DFT results

Q: What does rev-vdW-DF2 give for Rh substituting for one Si atom 4.5 Å below the Si-terminated (10-11) surface of MoSi<sub>2</sub> in its hexagonal form?
A: The Rh height above the topmost atoms of the clean surface is -4.53 Å, the Δr(Rh) relative to the lattice site is 0.04 Å, the nearest-neighbor Rh–Si distance is 2.47 Å, the nearest-neighbor Rh–Mo distance is 2.67 Å, the q<sub>Bader</sub>(Rh) is -0.82 e and the maximal displacement magnitude among host atoms is 0.16 Å.